{"formula": "otherwise H-covered GaN(0001)", "case": "reaction NH2* + H* → NH3(g) (recombinative desorption) at two neighbouring top atoms (In-NH2 and Ga-H), H on three top atoms in four, 1.05 nm² cell", "xc": "transition-state theory on RPBE//r2SCAN+rVV10", "remark": "r2SCAN+rVV10 missed its lab check on barriers; the products lie above the transition state; the surface rearranged as it relaxed", "log k (base 10, s⁻¹), 700 °C": 4.8, "log k (base 10, s⁻¹), 900 °C": 6.4, "log k (base 10, s⁻¹), 1100 °C": 7.5}
{"formula": "reaction Ni(iPr-dad)* → Ni* + iPr-dad* on Ni/Si-terminated NiSi(111)", "case": "iPr-dad: 1,4-diisopropyl-1,4-diazabutadiene", "xc": "harmonic transition-state theory on rev-vdW-DF2", "remark": "this method missed its lab check on barriers; the surface itself rearranges; the barrier may be too low, as DFT didn't follow the whole path; the barrier may be far too high, as the path may not begin at the reactant's lowest pose", "log10 of the reverse rate constant in s⁻¹ at 300 °C, per site at unit coverages": 0.2}